Computed values

Within r2SCAN, the (100) surface of Zn2TaN3 (Cmc21) (14.6 Å film) is found to have an electron affinity of 3.2 eV.